{"compound": "Fe3PtNi2", "space_group": "C2/m", "method": "DFT (PBE)", "minimum distance from Fe to its nearest neighbors [Å]": 2.508, "largest Fe–ligand distance in the first coordination shell [Å]": 2.681}
{"compound": "Mn5Fe5B4Si2", "space_group": "Cm", "method": "DFT (PBEsol)", "minimum distance from Fe to its nearest neighbors [Å]": 2.110, "largest Fe–ligand distance in the first coordination shell [Å]": 2.530}